Formula & Space group & System & Functional & Remark & Hole eff. mass (directional harmonic avg.) [m0] \\
\hline
monoclinic ScGaAl$_{4}$N$_{6}$ & Cm & - & LAK & doubtful & 0.922 \\
K2NaAsCl6 & Fm-3m, #225 & pressure: 4 GPa & DFT (PBEsol) & - & 1.946 \\